Simulation summary

BEEF-vdW run on RuCu3Al8 in Pm-3m, neutral aluminum-on-copper antisite defect, 24-atom supercell, elemental reference states (remark: doubtful: it includes the strain energy of another functional's geometry) finished: E_f = 0.96 eV
DFT-r2SCAN run on Y3RhIn2Al3 in P-62m finished: atomic volume = 21.8 A^3/atom
DFT-r2SCAN run on Mg2AuAg in Fm-3m finished: lattice constant a = 6.562 Å, calculated density = 8.307 g/cm³, average nearest-neighbor distance = 2.842 Å, minimum nearest-neighbour distance = 2.842 Å
DFT-r2SCAN run on PdNiSb(110) slab in F-43m, film thickness 6.2 Å finished: near-Fermi-level density of states (DOS, window half-width ≈ 0.2 eV) = 0.768 states/eV per atom
DFT-HSE06 run on V2Mo13(100) slab in P-1, film thickness 10.2 Å (remark: doubtful: it includes the strain energy of another functional's geometry) finished: surface energy = 3.55 J m⁻²
rVV10 run on beta-SeO2 in Pmc21, Sn substituting for Se (site 1 of 2), 1 in 16 finished: energy of substitution = -2.05 eV
DFT (LDA) run on Ga3P2As in P63mc, indium incorporated on the gallium sublattice (next to 1 As and 3 P), 1/24 substitution (remark: doubtful: it includes the strain energy of another functional's geometry) finished: energy of substitution = 0.47 eV
DFT-PBEsol run on Ga5P2As2Sb(100) slab in C2, film thickness 8.9 Å finished: average nearest-neighbor distance = 2.428 Å, slab thickness d between the centres of the outermost atoms = 7.805 Å, minimum nearest-neighbour distance = 2.321 Å
DFT-r2SCAN run on Cd2HgSe2Te in Cm, neutral tellurium-on-selenium antisite defect (next to 3 Cd and 1 Hg), 36-atom supercell, elemental reference states finished: E_f = 0.36 eV
DFT (LDA) run on Ca2CuGa3Al4 in C222, Ge substituting for Ga (5-fold site), 1 in 9 (remark: doubtful: it includes the strain energy of another functional's geometry) finished: energy of substitution = 0.13 eV
PET-OMAD-S+D3(BJ) (machine-learned potential) run on Cu2CdSnSSe3 in Cm finished: atomic volume = 22.3 A^3/atom
DFT-HSE06 run on MgNi2IrO6 in R3, neutral nickel-site vacancy (site 2 of 2), 40-atom simulation cell (remark: doubtful) finished: theoretical largest E_g near the Fermi energy = 0.302 eV, theoretical energy gap between occupied and unoccupied states = 0.302 eV, total magnetic moment per cell = 6 μB, highest spin magnetic moment among all atomic sites = 1.550 μB
DFT-HSE06 run on TaMn(110) slab in Pm-3m, film thickness 8.6 Å finished: theoretical band-gap energy = 0.00 eV
PBEsol+DMFT run on γ′-TiCo3, arsenic incorporated on the cobalt sublattice, 1/24 substitution finished: largest local d moment surviving at long times in the paramagnet = 0.360 μB, largest instantaneous d-shell magnetic moment = 1.613 μB
DFT-PBEsol run on In9Sn2Bi in P4/mmm, neutral indium-site vacancy (site 4 of 4), 24-atom simulation cell finished: average outward displacement of the defect's nearest neighbors = -0.082 Å, displacement d_max of the most displaced host atom = 0.182 Å
DFT-PBEsol run on GaAl2PSb2 in Cm, tellurium incorporated on the phosphorus sublattice, 1/6 substitution (remark: doubtful) finished: energy of substitution = 0.99 eV